Computed values

r2SCAN meta-GGA run on VNb2Ti2N5 in P3m1 finished: density = 6.721 g/cm³, mean distance to the nearest neighbour = 2.146 Å, lattice constant a = 2.891 Å, lattice constant c = 13.74 Å, mean distance from the Ti site to its 6 nearest neighbours = 2.154 Å
HSE06 hybrid DFT run on ordered Hf0.25Ti0.5Zr0.25O2 in Imm2 finished: density = 5.973 g/cm³, mean distance to the nearest neighbour = 1.962 Å, lattice constant a = 6.655 Å, lattice constant b = 6.672 Å, lattice constant c = 6.179 Å, mean distance from the Zr site to its 6 nearest neighbours = 2.082 Å
HSE06 hybrid DFT run on TiRu2RhAl2 in Cmmm, -1.2% uniaxial strain along [010] (remark: without LO-TO splitting) finished: highest zone-center phonon frequency = 364 cm-1
mBEEF run on C15 Co2Ta in Fd-3m finished: density of states within about 0.4 eV of the Fermi level = 0.931 states/eV per atom, spin polarisation near the Fermi level = 19.07 %, largest spin moment on one atom = 1.340 μB
rVV10 run on ordered Hf0.5Zr0.5Se1.5Te0.5 in P3m1, ε = -2.25% along [1-100], all other strain components zero finished: density of states within about 0.2 eV of the Fermi level = 0.211 states/eV per atom, energy relative to the unstrained cell = 3.885 meV/atom, uniaxial stress, positive in tension = -2.047 GPa
SevenNet-0 (machine-learned potential) run on Al2Si2S3O3 in P1 finished: volume = 14.8 Å³/atom
r²SCAN+D3(BJ)-ATM+SOC run on AlPd3Pt4 in I4/mmm finished: formation energy = -0.37 eV/atom
DFT (PBEsol) run on In2Ga2YLa in P-3m1 finished: bulk modulus = 59 GPa
r2SCAN meta-GGA run on GaCdPSe in R3m finished: hole mass (harmonic mean over directions) = 0.220 m_e
r2SCAN meta-GGA run on SnSi3O8 in P-4 finished: formation energy = -2.59 eV/atom
MACE-MPA-0 (machine-learned potential) run on AlPtTiLi in F-43m finished: shear modulus (Hill average) = 82.33 GPa, Young's modulus (Hill average) = 208.5 GPa, elastic constant C11 = 210.8 GPa, elastic constant C12 = 117.7 GPa, elastic constant C44 = 120.6 GPa, Poisson's ratio (Hill average) = 0.266
DFT (PBEsol) run on Sr2Se3 in I41md finished: formation energy = -1.56 eV/atom
SevenNet-0 (machine-learned potential) run on IrNbMoTi in F-43m finished: volume = 15.9 Å³/atom
DFT (PBEsol) run on W2IrRh in Cmmm finished: bulk modulus = 344 GPa
HSE06+BSE run on AlBN2 in R3m, +1% biaxial strain parallel to (0001) finished: refractive index at 589 nm with excitons = 2.285
LAK run on ordered KMgAs0.5P0.5 in P21/m, superlattice period 2 + 2 finished: mean electron effective mass = 0.22 m_e
WC run on MgLaNS in P4/mmm (remark: doubtful: the gap is so narrow that the bands may be inverted) finished: mean electron effective mass = 0.28 m_e
HSE06 hybrid DFT run on magnesium metaphosphate (MgP2O6) in C2/m (remark: doubtful) finished: hole mass (harmonic mean over directions) = 1.837 m_e
PBEsol+U run on cesium hexafluoroosmate(V) (CsOsF6) in R-3m finished: largest spin moment on one atom = 2.167 μB
DFT (PBEsol) run on Al2GaAs3 in Imm2 (remark: without LO-TO splitting) finished: highest zone-center phonon frequency = 356 cm-1
MACE-MPA-0 (machine-learned potential) run on BaSiN2 in Cmce finished: formation energy = -1.19 eV/atom
r²SCAN+D3(BJ)-ATM run on ordered In0.25Al0.75Sb in Pmm2 finished: static dielectric constant = 12.5
GW (G₀W₀@r²SCAN) run on ordered Sn0.5Ge0.25Si0.25 in R3m, -1.5% biaxial strain parallel to (0001) (remark: doubtful) finished: calculated band gap = 0.66 eV
r2SCAN meta-GGA run on Nb3Ti5 in P4/mmm finished: formation energy = 0.08 eV/atom
DFT (PBEsol) run on Ge5Si in P-3m1 finished: lowest optical phonon at the zone centre (negative if imaginary) = 40.18 cm⁻¹, mean lattice thermal conductivity at 300 K = 35.14 W/(m K), lattice thermal conductivity across the c axis at 300 K = 40.58 W/(m K), mean lattice thermal conductivity at 300 K with a single isotope of each element = 39.54 W/(m K)
DFT-LDA run on ZnCd3Te4 in P3m1 finished: elastic Debye temperature = 166.9 K
HSE06 hybrid DFT run on Ce2N2Se in P-3m1, -1% biaxial strain parallel to (0001) finished: calculated band gap = 1.96 eV
PET-MAD-S 1.6 (machine-learned potential) run on Ti2TaCu6 in P6/mmm finished: shear modulus (Hill average) = 46.77 GPa, Young's modulus (Hill average) = 126.0 GPa, elastic constant C11 = 243.5 GPa, elastic constant C12 = 97.68 GPa, elastic constant C13 = 83.42 GPa, elastic constant C33 = 224.8 GPa
SOGGA run on GaZnZrHf in F222 finished: density of states within about 0.4 eV of the Fermi level = 0.653 states/eV per atom
DFT (PBEsol) run on YCuZnAl2 in I4mm (remark: without LO-TO splitting) finished: highest zone-center phonon frequency = 320 cm-1
DFT (PBEsol) run on GaBNSb in P3m1, +3.6% biaxial strain parallel to (0001) finished: density of states within about 0.2 eV of the Fermi level = 0.148 states/eV per atom, Drude plasma energy (mean over directions) = 2.653 eV, Drude plasma energy (in the basal plane) = 2.988 eV, resistivity times mean free path, ρλ (mean over directions) = 38.81 10⁻¹⁶ Ω m², resistivity times mean free path, ρλ (in the basal plane) = 31.00 10⁻¹⁶ Ω m², energy relative to the unstrained cell = 30.32 meV/atom
PET-MAD-S 1.6 (machine-learned potential) run on ordered In0.5Ga0.25Al0.25As in I-42m finished: formation energy = -0.44 eV/atom